trigonal AsCd₆K₃P₅Rb₃ (P31m); GGA-PBEsol; energy of mixing from RbKCd2P2 and RbKCd2As2 in the P-3m1 structure: 1.026 meV/atom
Rb3K3Cd6As4P2 (C2/m); LDA (remark: doubtful: it includes the strain energy of another functional's geometry); energy of mixing from RbKCd2P2 and RbKCd2As2 in the P-3m1 structure: 0.619 meV/atom